DFT results

NbMoO₅ [P4/nmm, no. 129]; hybrid DFT (HSE06); density of states within about 0.4 eV of the Fermi level: 0.264 states/eV per atom
TaS2 [R-3m], Zn substituting for Ta, 25% Zn; rVV10; density of states within about 0.4 eV of the Fermi level: 0.601 states/eV per atom